First-principles data

## Y$_4$Pd$_{15}$Bi (P4/mmm, no. 123)
r2SCAN results
number of electrons in occupied 6p states per Bi atom: 2.9
bismuth 6p band centre (filled states only, Fermi level at zero): -4.63 eV

## Sn$_2$Nb$_2$O$_7$ (C2/m, no. 12)
r2SCAN results
number of electrons in occupied 2p states per O atom: 4.8
O 2p-band center vs. VBM (occupied states): -4.21 eV

## Ti$_2$Co$_2$RhIrSi$_2$ (P$\bar{4}$m2, no. 115)
r2SCAN results
number of electrons in occupied 5d states per Ir atom: 8.0
iridium 5d band centre (filled states only, Fermi level at zero): -4.32 eV
number of electrons in occupied 3p states per Si atom: 3.2
silicon 3p band centre (filled states only, Fermi level at zero): -4.98 eV

## La$_2$Rh$_4$InGe$_3$ (P$\bar{4}$m2, no. 115)
r2SCAN results
number of electrons in occupied 5d states per La atom: 2.0
lanthanum 5d band centre (filled states only, Fermi level at zero): -2.63 eV
number of electrons in occupied 4f states per La atom: 0.2
lanthanum 4f band centre (filled states only, Fermi level at zero): -1.84 eV
number of electrons in occupied 4d states per Rh atom: 8.4
rhodium 4d band centre (filled states only, Fermi level at zero): -2.66 eV

## Li$_7$PuO$_6$ (R3, no. 146)
r²SCAN+U results
number of electrons in occupied 6d states per Pu atom: 1.7
Pu 6d-band center vs. VBM (occupied states): -3.12 eV
number of electrons in occupied 5f states per Pu atom: 4.6
Pu 5f-band center vs. VBM (occupied states): -1.52 eV
number of electrons in occupied 2p states per O atom: 5.1
O 2p-band center vs. VBM (occupied states): -2.02 eV

## Na2UHfN4 (P2/m)
r2SCAN results
number of electrons in occupied 2p states per N atom: 4.0
N 2p-band center vs. VBM (occupied states): -2.28 eV

## ZnGa$_4$Al$_4$ (I4/mmm, no. 139)
r2SCAN results
number of electrons in occupied 3d states per Zn atom: 9.9
zinc 3d band centre (filled states only, Fermi level at zero): -7.92 eV
number of electrons in occupied 4s states per Ga atom: 1.2
gallium 4s band centre (filled states only, Fermi level at zero): -5.71 eV
number of electrons in occupied 4p states per Ga atom: 2.1
gallium 4p band centre (filled states only, Fermi level at zero): -4.51 eV

## Cr$_2$RhIr$_5$ (Amm2, no. 38)
r2SCAN results
number of electrons in occupied 3d states per Cr atom: 5.0
chromium 3d band centre (filled states only, Fermi level at zero): -2.47 eV
number of electrons in occupied 4d states per Rh atom: 8.2
rhodium 4d band centre (filled states only, Fermi level at zero): -3.54 eV
number of electrons in occupied 5d states per Ir atom: 7.8
iridium 5d band centre (filled states only, Fermi level at zero): -3.93 eV